* MgO (Fm-3m), B on Mg's site next to a vacancy of Mg, charge 0, spin 1/2, about Cs symmetry, nucleus: O with 5 Mg at 2.13 to 2.23 Å, with the most spin: HSE06 (remark: HSE06, which gave the structure, may spread the hole too far) a_iso(¹⁷O) -44.6 MHz, axial component of the ¹⁷O hyperfine tensor, (A∥ − A_iso)/2 -115 MHz, ¹⁷O quadrupolar coupling constant CQ -14.6 MHz, η 0.03, Voronoi spin population of the atom 0.779 electrons, integrated s spin density inside the atomic PAW sphere 0.011 electrons
* O_i near the a-HfO2/a-InGaZnO4 interface, in a-HfO2, 3.8 Å from interface 1, bonded to 3 Hf when q = +2 and to 1 Ga + 2 Hf + 1 In when q = -2: TASK (remark: one site in one model; the defect moves or rebonds away from this site; not converged with the cell's size; the same calculation in HSE06 missed its lab check) effective correlation energy U (negative for negative-U behavior), charge state +1 -1.17 eV